Simulation summary

| formula | method | remark | thermodynamic threshold energy at 0 K [eV] |
|---|---|---|---|
| reaction GaF$_2$(OH)(g) + e⁻ → GaF(OH)(g) + F⁻(g) | ωB97M-V//ωB97X-D3(BJ) | not checked against measurements | 1.85 |